## KCoRhSe3 [P21/m]
r²SCAN results
effective hole mass 3° away from the [101] direction: 1.8 mₑ
hole effective mass along b: 5.2 mₑ
effective hole mass 11° away from the [10$\bar{1}$] direction: 18 mₑ